Simulation summary

CaB4O7 (Cmcm), +3.6% biaxial strain in the (001) plane, other dimensions held
functional: DD-r2SCANH
theoretical minimum direct band gap: 10.07 eV

Sn5Ge3O8 (No. 99), ε_biax = +1.2% in the (001) plane
functional: HSE06@PBE
theoretical minimum direct band gap: 2.016 eV

α-elemental nitrogen (No. 205)
functional: rev-vdW-DF2
E − E(P63/mmc): -8.83 meV atom⁻¹

aluminium tetraoxycarbide (Al4CO4) (No. 36), ε_biax = +2% in the (001) plane
functional: HSE06
distance from C to its farthest first-shell neighbor: 1.971 Å
ε⊥ (normal to the (001) plane): -1.697 %